* GaAs(110), with one OH on each top Ga and one H on each top As, In atom (in C2H6In; bonded to 2 C, and to 2 O of the surface) of the adsorbed product of the step O-H* + InMe3 → O-InMe2* + CH4, coverage 0.74 per nm²: r²SCAN ΔSCF on r²SCAN+rVV10 geometries (remark: its lab check passed, but had no case like this; the surface is metastable, as it has a lower form; its calibration, in a metal, may not carry over; the product may have lower forms) In 3d5/2 BE (vs. E_vac of the adsorbate-free surface, one-point calibration to experiment) 448.84 eV
* bare InP(110), surface In atom (bonded to 2 P, and to O of the adsorbate; 0.6 Å below the adsorbate-free surface's top heavy atom) beside reacted RuO4 (split into O3Ru (on In and P) and O (on In and P)), coverage 0.68 per nm²: HSE06 ΔSCF on r²SCAN+rVV10 geometries (remark: its lab check passed, but had no case like this; its calibration, in a metal, may not carry over; other products may be lower) In 3d5/2 BE (vs. E_vac of the adsorbate-free surface, one-point calibration to experiment) 450.05 eV
* bare InAs(110), In atom (in C2H6In; bonded to 2 C, and to As of the surface) of the adsorbed product of the step InMe3 → InMe2* + Me*, coverage 0.64 per nm²: HSE06 ΔSCF on r²SCAN+rVV10 geometries (remark: its lab check passed, but had no case like this; its calibration, in a metal, may not carry over; the product may have lower forms) In 3d5/2 BE (vs. E_vac of the adsorbate-free surface, one-point calibration to experiment) 449.61 eV
* clean (111) surface of copper, In atom (bonded to 3 Cu of the surface) of reacted InI3 (split into In (on Cu) and 3 × I (on Cu)), coverage 1.14 per nm²: r²SCAN ΔSCF on r²SCAN+rVV10 geometries (remark: its lab check passed, but had no case like this; its calibration, in a metal, may not carry over; other products may be lower) In 3d5/2 BE (vs. EF, one-point calibration to experiment) 444.12 eV
* hydroxylated cubic bixbyite In2O3(111) (3.4 bridging OH/nm²), surface In atom (bonded to 5 O; 1.5 Å below the adsorbate-free surface's top heavy atom) beside the adsorbed product of the step O-InMe2* + H2O2 → O-InMe(OMe)* + H2O (earlier: InMe3 binds at O-H and loses Me as CH4), coverage 0.56 per nm²: HSE06 ΔSCF on r²SCAN+rVV10 geometries (remark: its lab check passed, but had no case like this; its calibration, in a metal, may not carry over; the product may have lower forms) In 3d5/2 BE (vs. E_vac of the adsorbate-free surface, one-point calibration to experiment) 448.81 eV
* hydroxylated bixbyite Y2O3(111), with 3.1 bridging OH per nm², In atom (in C2H6In; bonded to 2 C, and to 2 O of the surface) of the adsorbed product of the step O-H* + InMe3 → O-InMe2* + CH4, coverage 0.52 per nm²: HSE06 ΔSCF on r²SCAN+rVV10 geometries (remark: its lab check passed, but had no case like this; its calibration, in a metal, may not carry over; the product may have lower forms) In 3d5/2 BE (vs. E_vac of the adsorbate-free surface, one-point calibration to experiment) 448.41 eV